clean Co(0001), ordered monolayer of the amine C8H19N (R-NH2 → RNH2*, R = octyl), molecular coverage 4.76 nm⁻², 1 per periodic cell
functional: BEEF-vdW on rev-vdW-DF2 geometries
remark: not checked against measurements; uncertain by about 0.2 μB
change in spin moment of the ferromagnetic slab upon adsorption: -0.3 μB per molecule